DFT results

1. dissociative (e,2e) reaction of gas-phase AlF leading to F⁺ and atomic Al: r²SCAN-D4//ωB97X-D3(BJ) (remark: not checked against measurements) 0 K thermochemical threshold energy 24.35 eV
2. gas-phase electron-impact dissociative ionization e + GaBr₃ → GaBr₂⁺ + Br + 2e: PBE0-D3(BJ)//ωB97X-D3(BJ) (remark: not checked against measurements) 0 K thermochemical threshold energy 11.30 eV
3. H-loss channel forming SnH₂F⁻ in DEA to gaseous SnH₃F: CCSD(T)//ωB97X-D3(BJ) (remark: not checked against measurements) 0 K thermochemical threshold energy 0.83 eV
4. dissociative electron ionisation of an isolated SO₂Br molecule giving neutral SOBr, O⁺ and 2 outgoing electrons: PBE0-D3(BJ)//ωB97X-D3(BJ) (remark: not checked against measurements) 0 K thermochemical threshold energy 17.54 eV
5. the gas-phase dissociative electron attachment e⁻ + Sn(OH)(Me-amd) → Sn(OH) + Me-amd⁻, Me-amd: N,N'-dimethylacetamidinato: PBE0-D3(BJ)//ωB97X-D3(BJ) (remark: not checked against measurements) 0 K thermochemical threshold energy 1.83 eV
6. dissociative electron ionisation of isolated RuF(CO) (products: RuF, CO⁺, 2 e⁻): CCSD(T)//ωB97X-D3(BJ) (remark: not checked against measurements) 0 K thermochemical threshold energy 16.06 eV
7. the gas-phase ion-pair formation e⁻ + SnEt2Cl → SnEt2⁺ + Cl⁻ + e⁻: ωB97M-V//ωB97X-D3(BJ) (remark: not checked against measurements) 0 K thermochemical threshold energy 6.88 eV
8. electron-induced heterolytic dissociation AgCl(NH₃) → AgCl⁻ + NH₃⁺ in the gas phase: CCSD(T)//ωB97X-D3(BJ) (remark: not checked against measurements) 0 K thermochemical threshold energy 9.90 eV
9. gas-phase dissociative electron attachment e⁻ + InCpMe → InCp + CH3⁻: ωB97M-V//ωB97X-D3(BJ) (remark: not checked against measurements) 0 K thermochemical threshold energy 0.15 eV
10. dissociative electron ionisation of isolated Te(NH₂)₂ (products: Te(NH₂), NH₂⁺, 2 e⁻): CCSD(T)//ωB97X-D3(BJ) (remark: not checked against measurements) 0 K thermochemical threshold energy 13.45 eV
11. gas-phase dissociative ionization e⁻ + SiF2(OMe) → SiF2⁺ + OCH3 + 2 e⁻: CCSD(T)//ωB97X-D3(BJ) (remark: not checked against measurements) 0 K thermochemical threshold energy 13.65 eV
12. gas-phase electron-impact dissociative ionization e + MoOBr → MoBr⁺ + O + 2e: CCSD(T)//ωB97X-D3(BJ) (remark: not checked against measurements; some of this molecule's thresholds have a large triples correction) 0 K thermochemical threshold energy 14.40 eV
13. the gas-phase dissociative ionization e⁻ + B(SiH3)2 → B(SiH3) + SiH3⁺ + 2 e⁻: CCSD(T)//ωB97X-D3(BJ) (remark: not checked against measurements; a structure keeps a stray imaginary mode) 0 K thermochemical threshold energy 11.25 eV
14. gas-phase dissociative electron attachment e⁻ + In(MeCp)Me2 → In(MeCp)Me⁻ (rearranged) + CH3: PBE0-D3(BJ)//ωB97X-D3(BJ) (remark: not checked against measurements) 0 K thermochemical threshold energy 0.75 eV
15. formation of the TiBr⁺/Br⁻ ion pair in electron collisions with free TiBr₂ molecules: r²SCAN-D4//ωB97X-D3(BJ) (remark: not checked against measurements; an electronic state is unsure) 0 K thermochemical threshold energy 8.07 eV
16. gas-phase ion-pair formation e⁻ + 4-MeC6H4NH2 → C7H8N⁺ (SMILES Cc1ccc([NH])cc1) + H⁻ + e⁻, parent molecule: 4-methylaniline: B2GP-PLYP-D3(BJ)//ωB97X-D3(BJ) (remark: not checked against measurements) 0 K thermochemical threshold energy 10.81 eV
17. loss of neutral Pd(OAc) on electron ionization of gaseous Pd(OAc)₂ to leave a rearranged OAc⁺ cation and 2 free electrons: ωB97M-V//ωB97X-D3(BJ) (remark: not checked against measurements) 0 K thermochemical threshold energy 11.00 eV
18. NiCl + H⁻ channel of DEA to gaseous NiHCl: CCSD(T)//ωB97X-D3(BJ) (remark: not checked against measurements) 0 K thermochemical threshold energy 1.75 eV
19. the gas-phase ion-pair formation e⁻ + ZrEtCl2 → ZrEtCl⁺ + Cl⁻ + e⁻: PBE0-D3(BJ)//ωB97X-D3(BJ) (remark: not checked against measurements) 0 K thermochemical threshold energy 8.14 eV
20. capture of a free electron by vapor-phase BCl₃(PH₃) with dissociation to BCl₃⁻ + PH₃: B2GP-PLYP-D3(BJ)//ωB97X-D3(BJ) (remark: not checked against measurements) 0 K thermochemical threshold energy -0.20 eV
21. gas-phase dissociative electron attachment e⁻ + SnH3Me → SnH2Me⁻ + H: CCSD(T)//ωB97X-D3(BJ) (remark: not checked against measurements) 0 K thermochemical threshold energy 1.50 eV
22. WCl₄(OH₂) + O⁻ channel of DEA to gaseous WOCl₄(OH₂): PBE0-D3(BJ)//ωB97X-D3(BJ) (remark: not checked against measurements) 0 K thermochemical threshold energy 4.46 eV
23. gas-phase ion-pair formation e⁻ + LaCp2 → LaCp⁺ + Cp⁻ + e⁻: PBE0-D3(BJ)//ωB97X-D3(BJ) (remark: not checked against measurements) 0 K thermochemical threshold energy 7.23 eV
24. the gas-phase dissociative ionization e⁻ + C(OH) → C⁺ + OH + 2 e⁻: ωB97M-V//ωB97X-D3(BJ) (remark: not checked against measurements) 0 K thermochemical threshold energy 16.89 eV
25. gas-phase ion-pair formation e⁻ + InPhCl2 → InPhCl⁺ + Cl⁻ + e⁻: PBE0-D3(BJ)//ωB97X-D3(BJ) (remark: not checked against measurements) 0 K thermochemical threshold energy 7.14 eV
26. F atom loss from gaseous CF₃OCH₃ upon electron attachment, with rearrangement of the CH₃OCF₂⁻ fragment, parent molecule: methyl trifluoromethyl ether: r²SCAN-D4//ωB97X-D3(BJ) (remark: not checked against measurements) 0 K thermochemical threshold energy 1.50 eV
27. H-loss channel forming CF₃SO₃⁻ in DEA to gaseous CF₃SO₃H, parent molecule: trifluoromethanesulfonic acid: ωB97M-V//ωB97X-D3(BJ) (remark: not checked against measurements) 0 K thermochemical threshold energy -0.62 eV
28. gas-phase dissociative electron attachment e⁻ + GaMe2(dmp) → GaMe2⁻ + dmp, dmp: 3-dimethylaminopropyl: r²SCAN-D4//ωB97X-D3(BJ) (remark: not checked against measurements) 0 K thermochemical threshold energy 2.69 eV
29. the gas-phase ion-pair formation e⁻ + GaHMeCl → GaHCl⁺ + CH3⁻ + e⁻: PBE0-D3(BJ)//ωB97X-D3(BJ) (remark: not checked against measurements) 0 K thermochemical threshold energy 10.75 eV
30. gas-phase dissociative ionization e⁻ + nBuNH2 → nPr + CH2NH2⁺ + 2 e⁻, parent molecule: butylamine: CCSD(T)//ωB97X-D3(BJ) 0 K thermochemical threshold energy 9.69 eV
31. Rh⁻ formation via the gas-phase ion-pair process Rh(CO) + e → Rh⁻ + CO⁺ + e: CCSD(T)//ωB97X-D3(BJ) (remark: not checked against measurements; an atom's spin-orbit lowering may be too small) 0 K thermochemical threshold energy 15.00 eV
32. formation of the Sn(SiH₃)⁺/H⁻ ion pair in electron collisions with free SnH(SiH₃) molecules: ωB97M-V//ωB97X-D3(BJ) (remark: not checked against measurements) 0 K thermochemical threshold energy 8.90 eV